Simulation summary

We ran HSE on Mg_B–C_B in c-boron nitride (charge -1, spin 1/2, about C1 symmetry, nucleus: B with 4 N at 1.54 to 1.59 Å, 2.55 Å from the atom with the most spin) (remark: this charge is never the stable one; in a test radical the isotropic part was over 25% off the all-electron value) and found that its isotropic component of the boron-11 hyperfine interaction is 11.1 MHz and its axial part b of the boron-11 hyperfine tensor (where A∥ = a + 2b) is 1.82 MHz.